tetragonal C4Co4Y [P42/nmc] / DFT-PBE / E_form 0.1 eV atom⁻¹
MoTiSe4 [P-6m2] / PBE+D3(BJ) / average DOS within approximately ±0.2 eV of the Fermi level 0.227 states/eV per atom
rhombohedral BiKTe2 [R-3m] / DFT-PBE (remark: doubtful) / mean clamped-ion dielectric constant 11.40 / directionally averaged long-wavelength refractive index 3.377
monoclinic Mo4S5Te3 [Cm], (100) in-plane biaxial strain of -1.5%, no out-of-plane cell relaxation / HSE06@PBE / calculated VBM–CBM gap 0.8 eV
tetragonal BaBr2ClCs [P4/mmm] / DFT (LDA) / electron effective mass 0.36 m₀
cubic BaCl2 [Fm-3m], +1% uniaxial strain along [001] / DFT (LDA) / calculated VBM–CBM gap 5.3 eV
tetragonal CdMgS2 [P4/mmm] / DFT-PBEsol / V/N 19 Å³/atom
hexagonal Ti2Zr [P6/mmm] / DFT-PBEsol / average DOS within approximately ±0.2 eV of the Fermi level 1.087 states/eV per atom / average band velocity magnitude at EF 2.524 10⁵ m/s
rhombohedral Fe4MgNiO8 [R3m], (0001)-plane biaxial strain: -1.6% / DFT-r2SCAN (remark: not the ground state) / maximum atom-resolved spin moment 4.148 μB / half-trace of the in-plane stress tensor (compression negative) -5.292 GPa
TiSiC2 [P3m1], -2.4% uniaxial strain along [11-20] / DFT-PBEsol / average transverse strain 0.583 %
Pb6S5Se [P-3m1] / revPBE (remark: doubtful) / mh* (harmonic average over directions) 0.152 m₀
tetragonal Co3Mn3Sn2 [P-4m2], (001) in-plane biaxial strain of -2.4%, no out-of-plane cell relaxation / MACE-MPA-0 (machine-learned potential) / strain energy Es 14.48 meV atom⁻¹ / half-trace of the in-plane stress tensor (compression negative) -7.409 GPa
tetragonal HfO6Pb2Zr [I4/m] / DFT-PBE / mass density 9.065 g/cm^3 / average nearest-neighbor distance 2.209 angstrom / lattice parameter a 5.834 angstrom / lattice parameter c 8.398 angstrom / average Pb-site bond length (8 nearest neighbors) 2.793 angstrom
BaCaHf2O6 [P4/mmm] / DFT (LDA) / calculated direct gap Eg,dir 3.766 eV
wurtzite zinc monosulfide [P63mc] / PBE0@PBE / calculated direct gap Eg,dir 3.963 eV [measured: band gap 3.91 eV (2H, 2 K, gap at Gamma)]
monoclinic HfNi2Si3Ti2 [Pm], (001)-plane biaxial strain: +2% / PET-OMat-S (machine-learned potential) / strain energy Es 5.236 meV atom⁻¹ / half-trace of the in-plane stress tensor (compression negative) 2.808 GPa
rhombohedral Sb2Se2Te [R-3m], (0001)-plane biaxial strain: -1% / DFT-HSE06 / calculated direct gap Eg,dir 0.441 eV
B2 CoGa [Pm-3m], -1.5% biaxial strain in the (001) plane / DFT-PBEsol (remark: doubtful: differences from other cells or methods may come from unequal k-meshes, smearings or other settings; without LO-TO splitting) / maximum zone-center phonon frequency (no LO-TO splitting) 253 cm-1
Cd2STe [R3m] / DFT-HSE06 / calculated VBM–CBM gap 0.9 eV
trigonal CoFeNi [P3m1] / MACE-MPA-0 (machine-learned potential) (remark: without LO-TO splitting) / maximum zone-center phonon frequency (no LO-TO splitting) 222 cm-1
hexagonal C2GaNb [P63mc] / LAK / electron effective mass 0.32 m₀
tetragonal C3Ge2HfSi4 [I-4m2], [001] axis strained uniaxially by -3% / DFT-PBEsol (remark: doubtful) / strain energy Es 6.051 meV atom⁻¹
monoclinic Au2CsSc3Te6 [C2/m] / DFT (LDA) / lattice parameter a 17.29 angstrom / lattice constant b 4.146 angstrom / lattice parameter c 10.33 angstrom / mass density 6.855 g/cm^3 / average nearest-neighbor distance 2.855 angstrom / β (conventional cell) 110.9 degrees
Hf3ZrO8 [P1] / DFT-r2SCAN / longest Hf bond length in the first coordination shell 2.242 angstrom